Crystal, Symmetry, Method, Result
Bi₃Mn₆S₂Se, C2/m, PBEsol, calculated band gap 0.0 eV
AlCuNi₂, P4/mmm, r²SCAN+rVV10, volume 11 Å³ per atom